Computed values

formula; space group; case; theory; result
NO2; P-1; at 4.5 GPa; HSE06+D3; calculated band gap 3.9 eV
C13H10N4O5; C2; -; DFT (LDA); calculated smallest direct gap 1.890 eV
Ta4RuCo7; P2/m; -1.2% biaxial strain in the (001) plane; SevenNet-0 (machine-learned potential); volume 13 Å³/atom
TiAg8; I4/mmm; -; DFT (LDA); magnetic moment 0.1 μB/atom
Mo2Au; I4/mmm; at 15 GPa; PET-OMAD-S (machine-learned potential); volume 15 Å³/atom
SrInGaO4; Imma; -; GW (G0W0@HSE06); calculated band gap 3.9 eV
LaO2; P4_2/mnm; -; DFT-r2SCAN; "density 5.752 g/cm³; mean distance to the nearest neighbour 2.217 Å; lattice constant a 4.708 Å; lattice constant c 4.452 Å; shortest distance from La to another atom 2.217 Å"
Mg2Ta2O7; C2/m; -0.5% uniaxial strain along [100]; DFT-PBEsol; calculated band gap 3.8 eV
In5GaAlP7; R3m; -; SG4; calculated smallest direct gap 0.621 eV
Ag2HgSiSSe3; Cm; -; r²SCAN-L; formation energy -0.3 eV/atom
RaAg2SiS4; I222; +2.4% shear strain between [010] and [001]; DFT-HSE06; "calculated smallest direct gap 2.733 eV; hole mass (harmonic mean over directions) 0.512 m_e; energy relative to the unstrained cell 0.424 meV/atom; shear stress 0.450 GPa"
Mn2Co3NiAu2N; Fmm2; -2.25% biaxial strain in the (001) plane, other dimensions held; DFT-HSE06; calculated band gap 0.0 eV
Nb2PtLi3; Pmm2; on the lattice of Nb2PtPd3; DFT-r2SCAN; density of states within about 0.2 eV of the Fermi level 0.603 states/eV per atom
CrMn2AlB4; Pmmm; -; MACE-MPA-0 (machine-learned potential); "shear modulus (Hill average) 154.2 GPa; Young's modulus (Hill average) 383.4 GPa; Poisson's ratio (Hill average) 0.243; longitudinal speed of sound in a polycrystal 8.987 km/s; transverse speed of sound in a polycrystal 5.233 km/s; elastic Debye temperature 845.0 K"
Ti4CoNi3; P-1; P-1 order with 50% unlike pairs; DFT-PBEsol; formation energy -0.4 eV/atom
SnAs4Se7; P-3m1; +2.4% uniaxial strain along [11-20]; TASK; calculated smallest direct gap 0.509 eV